DFT results

Formula & Case & Theory & Remark & Mean ICOHP of the intact back bonds to N before the modification (surface Ga bonded to 1 Cl of the added atoms) [eV] & Mean ICOHP of the intact back bonds to N after the modification (surface Ga bonded to 1 Cl of the added atoms) [eV] \\
\hline
GaN(10-10), with one NH2 on each top Ga and one H on each top N, after replacing 2.0 NH2 per nm² by Cl & 0.99 nm² cell & r²SCAN+rVV10 & from a provisional projection & -5.46 & -5.73 \\